Calculations on a complex of a substitutional N impurity at the O site and an interstitial Cu atom (N(O)–Cuᵢ) in baddeleyite-type HfO₂ (in its lowest form at each charge) with DD-r2SCAN (remark: the supercell may bias an open shell's anisotropy; not checked against measurements) yield a dE_f/dε_∥ ((001) biaxial strain, tension positive, charge state +1, EF = E_VBM) of -161 meV/% and a linear coefficient of E_f(ε) for uniaxial stress in the [100] direction, ε > 0 in tension, charge state +1, εF at the VBM of -71 meV/%.
Calculations on C on Si's site in beta-Si3N4 [P63/m] (in its lowest form at each charge) with r2SCAN meta-GGA (remark: the supercell may bias an open shell's anisotropy; not checked against measurements) yield a dE_f/dε_∥ ((001) biaxial strain, tension positive, charge state +1, EF = E_VBM) of -65 meV/%, a rate of change of the formation energy with uniaxial-stress tensile strain along [100], q = +1, Fermi energy at the valence band edge, lowest value over orientations of -72 meV/% and a formation energy change per unit tensile strain under [100] uniaxial stress, highest value over orientations, q = +1, EF at the valence band maximum of 72 meV/%.
Calculations on Ru on Zr's site in monoclinic ZrO2 [P21/c] (in its lowest form at each charge) with DD-r2SCAN (remark: the supercell may bias an open shell's anisotropy; not checked against measurements) yield a formation energy sensitivity to equibiaxial tensile strain in the (001) plane for the defect with charge 0, ∂E_form/∂ε of 118 meV/% and a strain derivative of the defect formation energy under uniaxial tension along [100], charge state 0 of 11 meV/%.
Calculations on a complex of a substitutional N impurity at the O site and an O vacancy (N(O)–V(O)) in cubic Y₂O₃ (in its lowest form at each charge) with r2SCAN meta-GGA (remark: the supercell may bias an open shell's anisotropy; not checked against measurements) yield a min. slope of formation energy vs. (001) biaxial tensile strain across orientational variants of the defect, charge 0 of -42 meV/%, a largest (most positive or least negative) strain derivative of the formation energy among defect orientations, (001) biaxial tension, q = 0 of -24 meV/%, a dE_f/dε for uniaxial stress ∥ [110] (ε > 0 in tension, q = 0, min. over orientations) of -35 meV/% and a strain derivative of the defect formation energy for uniaxial stress along [110] (tensile strain positive), charge state 0, maximum over defect orientations of 6 meV/%.
With DD-r2SCAN, we obtain for B on Si's site next to interstitial H in HfSiO4 [I41/amd] (in its lowest form at each charge) (remark: the supercell may bias an open shell's anisotropy; not checked against measurements) a dE_f/dε_∥ ((001) biaxial strain, tension positive, charge state +1, EF = E_VBM) of 6 meV/%, a rate of change of the formation energy with uniaxial-stress tensile strain along [100], q = +1, Fermi energy at the valence band edge, lowest value over orientations of -68 meV/% and a formation energy change per unit tensile strain under [100] uniaxial stress, highest value over orientations, q = +1, EF at the valence band maximum of 74 meV/%.
Calculations on Nb on Al's site in alpha-Al2O3 [R-3c] (in its lowest form at each charge) with HSE06 hybrid DFT (remark: the supercell may bias an open shell's anisotropy; not checked against measurements) yield a formation energy sensitivity to equibiaxial tensile strain in the (001) plane for the defect with charge 0, ∂E_form/∂ε of -283 meV/% and a strain derivative of the defect formation energy under uniaxial tension along [100], charge state 0 of -99 meV/%.
With DD-r2SCAN, we obtain for a complex of a substitutional Al impurity at the Zr site and a substitutional N impurity at the O site (Al(Zr)–N(O)) in ZrHfO₄ [Pc] (an ordered alloy, in its lowest form at each charge) (remark: the supercell may bias an open shell's anisotropy; not checked against measurements) a dE_f/dε_∥ ((001) biaxial strain, tension positive, charge state -1, EF = E_VBM) of 46 meV/% and a linear coefficient of E_f(ε) for uniaxial stress in the [100] direction, ε > 0 in tension, charge state -1, εF at the VBM of 6 meV/%.
With HSEsol, we obtain for Sn on In's site next to Zn on Ga's site in InGaZnO4 [P2/m] (with its cations ordered, in its lowest form at each charge) (remark: the supercell may bias an open shell's anisotropy; not checked against measurements) a dE_f/dε_∥ ((001) biaxial strain, tension positive, charge state +1, EF = E_VBM) of 62 meV/% and a linear coefficient of E_f(ε) for uniaxial stress in the [100] direction, ε > 0 in tension, charge state +1, εF at the VBM of 10 meV/%.
With r2SCAN meta-GGA, we obtain for a substitutional Fe impurity at the Si site (Fe(Si)) in Si₂N₂O [Cmc2₁] (in its lowest form at each charge) (remark: the supercell may bias an open shell's anisotropy; not checked against measurements) a formation energy sensitivity to equibiaxial tensile strain in the (001) plane for the defect with charge 0, ∂E_form/∂ε of -91 meV/% and a strain derivative of the defect formation energy under uniaxial tension along [100], charge state 0 of -36 meV/%.
With r2SCAN meta-GGA, we obtain for a substitutional Cr impurity at the Ti site (Cr(Ti)) in anatase TiO₂ [I4₁/amd] (in its lowest form at each charge) (remark: the supercell may bias an open shell's anisotropy; not checked against measurements) a dE_f/dε_∥ ((001) biaxial strain, tension positive, charge state -1, EF = E_VBM) of -81 meV/% and a linear coefficient of E_f(ε) for uniaxial stress in the [100] direction, ε > 0 in tension, charge state -1, εF at the VBM of -33 meV/%.
With DD-r2SCAN, we obtain for a substitutional Na impurity at the Mg site (Na(Mg)) in rocksalt MgO (in its lowest form at each charge) (remark: the supercell may bias an open shell's anisotropy; not checked against measurements) a formation energy sensitivity to equibiaxial tensile strain in the (001) plane for the defect with charge 0, ∂E_form/∂ε of -95 meV/%, a dE_f/dε for uniaxial stress ∥ [110] (ε > 0 in tension, q = 0, min. over orientations) of -45 meV/% and a strain derivative of the defect formation energy for uniaxial stress along [110] (tensile strain positive), charge state 0, maximum over defect orientations of -44 meV/%.
With r2SCAN meta-GGA, we obtain for a substitutional Pd impurity at the In site (Pd(In)) in cubic In₂O₃ (in its lowest form at each charge) (remark: the supercell may bias an open shell's anisotropy; not checked against measurements) a min. slope of formation energy vs. (001) biaxial tensile strain across orientational variants of the defect, charge 0 of 2 meV/%, a largest (most positive or least negative) strain derivative of the formation energy among defect orientations, (001) biaxial tension, q = 0 of 53 meV/%, a dE_f/dε for uniaxial stress ∥ [110] (ε > 0 in tension, q = 0, min. over orientations) of -10 meV/% and a strain derivative of the defect formation energy for uniaxial stress along [110] (tensile strain positive), charge state 0, maximum over defect orientations of 41 meV/%.